- Na3Er(PO4)2 (space group C2/m): r2SCAN splitting of the top two valence bands 0.09 eV
- K₂CuNbS₄ (space group Fddd): HSE06 theoretical Eg^dir 2.78 eV, theoretical band-gap energy (incl. SOC) 2.40 eV